Task: estimate the r²SCAN+rVV10 result for wurtzite Al0.75Sc0.25N with Ga on 16.7% of the cation sites ((0001) film at -2% biaxial strain, one quasi-random Al28Sc12Ga8N48 cell, uniform polarization reversal through the layered hexagonal structure).
Answer: spontaneous polarization P<sub>s</sub> (half the switched charge along c) 130.2 μC/cm2, mean anion displacement between the two polarization states, relative to the cations 1.237 angstrom and effective charge per anion over the polarisation reversal path -2.93 e

Q: What does CCSD(T)//ωB97X-D3(BJ) give for the gas-phase ion-pair formation e⁻ + iBu → iPr⁺ + CH2⁻ + e⁻ (parent molecule: isobutyl radical) (remark: not checked against measurements)?
A: The thermochemical onset at 0 K is 10.87 eV.

Q: What does RPBE at r²SCAN's lattice give for the antimony–nitrogen complex (Sb<sub>Si</sub>–N<sub>i</sub>) in Si (charge +1, Cs symmetry)?
A: The average N–Si bond length (3 bonds of the defect N, 64-site supercell, single k-point) is 1.751 angstrom.

Task: estimate the HSE06 result for polar orthorhombic (space group No. 29) HfO<sub>2</sub> co-substituted with Y (12.5% of cation sites) and Ti (6.25% of cation sites) plus compensating O-site vacancies (3.12% of O sites) (stress-free, one quasi-random Hf26Y4Ti2O62 cell) (remark: not checked against measurements; the polar phase is strongly distorted).
Answer: average high-frequency dielectric constant ε<sub>∞</sub> 4.37

Q: What does LAK on r²SCAN geometries give for an O atom (bonded to 1 In, 1 Ga and 1 Zn; 2.87 Å from the defect) at interstitial H (charge -1; as H on metal; nearest metals Ga at 1.6 Å, Ga at 1.8 Å, Ga at 2.6 Å, Zn at 2.7 Å and Zn at 3.4 Å) in low-density non-crystalline InGaZnO<sub>4</sub> (mass density 5.24 g/cm³) (remark: such values missed their lab check; a learned potential made the glass; usually not the lowest form at this charge)?
A: The ¹⁷O quadrupolar coupling constant C_Q is 3.70 MHz.

Task: estimate the r²SCAN+rVV10//rev-vdW-DF2 result for CH<sub>3</sub>NCH<sub>2</sub>O* dissociation to CH<sub>3</sub>NCHO* + H* at the (111) surface of copper (remark: the same calculation in rev-vdW-DF2 missed its lab check).
Answer: activation barrier relative to the adsorbed reactant 0.72 eV

Q: What does PBE0-D3(BJ)//ωB97X-D3(BJ) give for dissociative electron attachment to gas-phase RuCl(OH) forming OH⁻ and RuCl (remark: not checked against measurements)?
A: The thermochemical onset at 0 K is 2.16 eV.

Q: What does optB88-vdW//rev-vdW-DF2 give for CH<sub>3</sub>C(CH<sub>2</sub>)CH<sub>3</sub> on the Al-terminated (100) surface of RuAl (remark: the same calculation in rev-vdW-DF2 missed its lab check on binding energies)?
A: The harmonic Gibbs free energy of adsorption at 10 Pa and 200 °C is 0.34 eV, the harmonic Gibbs free energy of adsorption at 10 Pa and 300 °C is 0.60 eV and the harmonic Gibbs free energy of adsorption at 10 Pa and 400 °C is 0.87 eV.